A complex of a native oxygen interstitial and a substitutional yttrium impurity at the lanthanum site (O_i–Y_La) in hexagonal lanthanum oxide in P-3m1 (charge -1, spin 1/2, about Cs symmetry, nucleus: La with 7 O at 2.28 to 2.77 Å, 4.65 Å from the atom with the most spin) was studied in DD-PBE0 on HSE06 geometries (remark: this charge is never the stable one; the isotropic part lacks core polarization), where its isotropic HFCC for lanthanum-139 equals 12.2 MHz and its b(¹³⁹La) (A∥ = a_iso + 2b) equals 1.43 MHz.
tetragonal (P4mm) PbZr0.5Ti0.5O3(001) sandwiched between short-circuited Ni(001) electrodes (17 cation planes thick, ending in (Zr,Ti)O2, ordered alloy, fcc Ni strained to fit the film, abrupt single-domain model, planes counted from the interface that the polarization points away from) was studied in r2SCAN+rVV10 (remark: not checked against measurements), where its electronic density of states D(E_F) in cation layer 7 equals 2.6e-06 per eV per cation, its electronic density of states D(E_F) in cation layer 8 equals 7.5e-07 per eV per cation, its electronic density of states D(E_F) in cation layer 9 equals 1.6e-06 per eV per cation, its electronic density of states D(E_F) in cation layer 10 equals 4.8e-06 per eV per cation, its electronic density of states D(E_F) in cation layer 11 equals 3.8e-05 per eV per cation and its electronic density of states D(E_F) in cation layer 12 equals 0.00013 per eV per cation.
Within PBEsol on HSE06 geometries, Ba on Hf's site next to Ta on Hf's site in monoclinic HfO2 in P21/c (charge 0, spin 1/2, about C1 symmetry, nucleus: O with 1 O at 2.04 Å and 4 Hf at 2.13 to 2.77 Å, with the most spin) (remark: this charge is never the stable one) is found to have an isotropic ¹⁷O hyperfine constant A_iso of -61.3 MHz, a ¹⁷O anisotropic HFCC A_aniso (A∥ = A_iso + 2A_aniso) of -75.8 MHz, a ¹⁷O quadrupole coupling constant of -6.14 MHz and a net unpaired spin inside the atomic Voronoi polyhedron of 0.473 electrons.
Within a mean-field microkinetic model on rev-vdW-DF2 (worse than guessing on published processes), thermal ALD of Ir on Ir(111) from Ir(EtCp)(cod), then N2O (doses: 10 Pa for 2 s then 100 Pa for 10 s, with 5 s purges, cod: 1,5-cyclooctadiene) (remark: this model missed its lab check; the model has no sink for the precursor's carbon, so any that stays limits growth; self-limited growth, with solid C favoured) is found to have a net growth per cycle (GPC) of Ir at 300 °C of 0.22 atoms/nm².
The band of the bend of OH bonded to Hf and Si (one mode per cell) at the reacting site after the step O-HfCl3* + H → O-HfCl2* + HCl (earlier: HfCl4 binds at O-H and loses Cl as HCl) on α-cristobalite SiO2(101) surface with 4.9 single silanol groups per nm² (1.6 nm² supercell) was studied in r2SCAN+rVV10 (remark: not checked against measurements; the product may have lower forms), where its infrared band strength per cell for out-of-plane polarisation equals 120 km/mol.
Within DD-r2SCAN, a complex of an oxygen interstitial and a native carbon interstitial (O_i–C_i) in 4H-silicon carbide in P6_3mc (total spin moment of 1 μB in the -1 charge state and 0 μB in the -2 charge state) (remark: such barriers missed their lab check, and real ones can be far lower) is found to have a classical electron capture barrier at charge -1 from the configuration coordinate diagram of 0.10 eV, a Marcus barrier for conduction-band electron capture by the -1 charge state of 0.05 eV and a Marcus barrier for valence-band hole capture by the -2 charge state of 2.01 eV.
the gas-phase protolysis SiH2Cl2 + PH3 → PH2SiH2Cl + HCl was studied in PW6B95-D3(BJ)//ωB97X-D3(BJ) (remark: the same calculation in ωB97M-V missed its lab check on activation energies), where its activation enthalpy ΔH‡ at 298 K for the singlet pathway from isolated reactants equals 142.3 kJ/mol.
A C atom (bonded to 3 Si at 1.79 to 1.80 Å; 1.7 Å from the defect's centre; 0.4 Å into the 4H-SiC from the interface) at interstitial H (charge -1; 1.2 Å into the amorphous SiO2 from the interface) in a stack of heterostructure of SiO2 on 4H-SiC with (1-100) substrate orientation was studied in PBEsol ΔSCF on HSE06 geometries (remark: atoms' shifts narrowly missed their lab check; one small model of the interface; its carriers may lie in a trap of the stack's own; the H stays a proton, with its electrons on the stack's own atoms), where its C 1s BE shift vs. the same atom without the defect equals -3.44 eV, its initial-state contribution to the C 1s core-level shift relative to the same atom without the defect equals -3.21 eV and its core-hole screening contribution to the C 1s shift with respect to the same atom in the absence of the defect equals -0.23 eV.
Within HSE06-D3(BJ)//r2SCAN+rVV10, the reaction Zr(SCH3)* + F* + CH3SH(g) → Zr(SCH3)2* + HF(g) at a top Zr atom (originally bonded to 6 F; already out on the surface, 6.4 Å from its lattice site) on fluorinated (-111) facet of m-ZrO2 carrying 18.0 F per square nanometre (for a reconstructed variant of the surface, lateral cell area 1.33 nm²) (remark: not checked against measurements; a state may be metastable; includes a rearrangement of the surface; the surface has many rebuilt forms, and lower ones may exist; the surface is metastable, as it has a lower form) is found to have a ΔE_rxn for the ligand-uptake step of -0.16 eV.
P trapped at a vacancy of Co in CoSi2 in Fm-3m was studied in PBEsol on rescaled r2SCAN geometries (remark: not checked against measurements), where its log₁₀(N_vac/N_host) for a trapped P fraction of 0.5 at T = 100 °C equals -22.4, its log₁₀(N_vac/N_host) for a trapped P fraction of 0.5 at T = 400 °C equals -12.3 and its log₁₀(N_vac/N_host) for a trapped P fraction of 0.5 at T = 800 °C equals -7.7.
Tc on Zr's site in monoclinic ZrO2 in P21/c (net spin 2 μB at charge +1 and 3 μB at charge 0) was studied in DD-r2SCAN (remark: such values missed their lab check), where its Franck–Condon relaxation energy in charge state +1 after a vertical transition from charge state 0 equals 1.31 eV, its Huang–Rhys factor in charge state +1, starting from the geometry of charge state 0 equals 31, its energy of the effective phonon mode at charge +1, 1D configuration coordinate for the +1/0 transition equals 37 meV, its Franck–Condon relaxation energy in charge state 0 after a vertical transition from charge state +1 equals 1.62 eV, its Huang–Rhys factor in charge state 0, starting from the geometry of charge state +1 equals 51 and its energy of the effective phonon mode at charge 0, 1D configuration coordinate for the +1/0 transition equals 28 meV.
An O atom (bonded to 2 In and 1 Zn; to 2 In and 2 Zn without the defect; 2.79 Å from the defect) at an O vacancy holding one H (charge -1; as H on metal; the missing O was bonded to 2 In and 2 Zn; nearest metals In at 1.7 Å, In at 2.0 Å, Zn at 2.3 Å, Zn at 2.9 Å and Ga at 3.6 Å) in non-crystalline In–Ga–Zn oxide with [In]:[Ga]:[Zn] = 5:1:3 was studied in r2SCAN (remark: not checked against measurements; a learned potential made the glass; it may ionize in a larger cell; metals trap two of the electrons, and in HSE06 such forms are almost never as stable as charge +1; without the cell's charged background, about 0.2 eV higher per unit of positive charge; with the core hole its sign may differ), where its initial-state O 1s core-level shift (CLS) from the mean O binding energy in the defect-free film equals -0.27 eV and its defect-induced initial-state shift in the O 1s binding energy of the same atom equals -0.20 eV.